{"formula": "Si dangling bond (backed by three C) with added H near the interface of nitrided SiO2 on the polar faces of 4H-SiC", "case": "0.7 Å into the 4H-SiC from interface 1, the Si face, (0001), of 4H-SiC against nitrided SiO2", "xc": "r2SCAN", "remark": "one site in one model; a lower structure may be missing; the same calculation in HSE06 missed its lab check", "binding energy (positive if bound) relative to interstitial H 4.9 Å into the 4H-SiC (Fermi level at the VBM of 4H-SiC) [eV]": 1.50, "binding energy (positive if bound) relative to interstitial H 4.9 Å into the 4H-SiC (Fermi level at mid-gap of 4H-SiC) [eV]": 3.87, "binding energy (positive if bound) relative to interstitial H 4.9 Å into the 4H-SiC (Fermi level at the CBM of 4H-SiC) [eV]": 2.57}